Simulation summary

## tetragonal Cs4TeSe [P4/mmm, #123]
HISS+SOC results
remark: without LO-TO splitting
highest-frequency Γ mode without LO–TO splitting: 94 cm^-1

## monoclinic InAl2 [C2/m, #12]
DFT-PBEsol results
remark: without LO-TO splitting
highest-frequency Γ mode without LO–TO splitting: 270 cm^-1